Calculated properties

formula, system, functional, remark, result
SiMe3(NEt2) adsorbed on β-Si3N4(0001) with 6.0 NH2 and 6.0 NH per nm², "coverage 0.67 per nm², intact", r2SCAN+rVV10, not checked against measurements, ΔE_ads (negative means binding) -0.63 eV
"SO2 adsorbed on hydroxylated m-HfO2(-111), 2.3 terminal + 2.3 bridging OH nm⁻²", 0.76 intact molecules per nm², RPBE-D3//r2SCAN+rVV10, not checked against measurements, ΔE_ads (negative means binding) -0.87 eV
SiF2I2 adsorbed on NiSi(111) exposing both Ni and Si atoms, -, rev-vdW-DF2, this method missed its lab check, "binding energy to the surface (negative if bound) -0.57 eV; ΔE_form (ref. HF(g), SiH4(g), HI(g), H2(g)) -4.33 eV"
ethanoic acid adsorbed on an uncovered ruthenium (0001) surface, 0.99 intact molecules per nm², r2SCAN+rVV10, this method missed its lab check, ΔE_ads (negative means binding) -1.11 eV
"Ti(OiPr)4 adsorbed on Mo(110), with half a layer of O in threefold hollows (2×1)", 0.55 intact molecules per nm², rev-vdW-DF2, "not checked against measurements; at best metastable, as a reacted form is lower in r2SCAN+rVV10", ΔE_ads (negative means binding) -2.14 eV
MoCl5 adsorbed on amorphous SiO2 with 4.1 F per nm², "coverage 0.69 per nm², intact", rev-vdW-DF2//r2SCAN+rVV10, "not checked against measurements; one small patch, and a learned potential made the glass; the surface is metastable, as it has a lower form", ΔE_ads (negative means binding) -0.53 eV
Si-terminated HfSi(210) slab with CH3NCH2 adsorbed (bulk axes b < c < a), -, RPBE//rev-vdW-DF2, the same calculation in rev-vdW-DF2 missed its lab check, "binding energy to the surface (negative if bound) -0.64 eV; ΔE_form with CH4, NH3 and H2 gases as the energy reference 2.68 eV"
adsorbed AlHI2 on Cu(111), -, r2SCAN+rVV10//rev-vdW-DF2, the same calculation in rev-vdW-DF2 missed its lab check, "binding energy to the surface (negative if bound) -2.75 eV; ΔE_f (vs. Al(s), HI(g), H2(g)) -4.20 eV"
"NiCp2 adsorbed on hydroxylated monoclinic ZrO2(-111), with 4.5 bridging OH per nm²", 0.75 intact molecules per nm², HSE06-D3//r2SCAN+rVV10, not checked against measurements, ΔE_ads (negative means binding) -0.99 eV
CH3CH(CH3)CH3/θ-CuAl2(001) (Al-terminated), -, optB88-vdW//rev-vdW-DF2, the same calculation in rev-vdW-DF2 missed its lab check, binding energy to the surface (negative if bound) -0.43 eV; ΔE_form (ref. CH4(g) and H2(g)) 1.47 eV
TiF4 adsorbed on TiN(111) with a full monolayer of NH at the next N lattice sites, 1.08 intact molecules per nm², rev-vdW-DF2, not checked against measurements; an idealized termination, ΔE_ads (negative means binding) -0.49 eV
ZnEt2 adsorbed on a free monolayer of h-BN, 0.74 intact molecules per nm², ωB97M-V//r2SCAN+rVV10, not checked against measurements, ΔE_ads (negative means binding) -0.55 eV